DFT results

When an O vacancy holding one H in amorphous InGaZnO4 of low density (5.24 g/cm³) (charge -1, with H bonded to Zn at 1.57 Å, In at 2.09 Å, and 2.77 Å from the nearest O) is calculated with DFT (r2SCAN) (remark: a learned potential made the glass; this method's wavenumbers just missed their lab check), the highest harmonic wavenumber of H is 1687 1/cm and the Bader charge on H is -0.41 e.